DFT results

When the initial uptake of tetrakis(dimethylamido)molybdenum after the inhibitor (dimethylamino)trimethylsilane (100 Pa; a full layer wherever it stays) on bare Mo(110) versus amorphous Si3N4 with 4.3 NH2 and 4.3 NH per nm² (precursor at 10 Pa) is calculated with transition-state theory on rev-vdW-DF2//r²SCAN+rVV10 (no better than guessing on published processes) (remark: this method missed its lab check on sticking probabilities; first steps on ideal surfaces, not a film's selectivity; one patch of a glass that a learned potential made; the reference surface relaxed to a lower form; the slab has a lower form; this approach missed its lab check on selectivity; uptake on Mo(110) may be too high), the log10[uptake rate on Mo(110) / uptake rate on Si<sub>3</sub>N<sub>4</sub>] at 150 °C is -11.5, the log10[uptake rate on Mo(110) / uptake rate on Si<sub>3</sub>N<sub>4</sub>] at 250 °C is -9.8 and the log10[uptake rate on Mo(110) / uptake rate on Si<sub>3</sub>N<sub>4</sub>] at 350 °C is -8.6.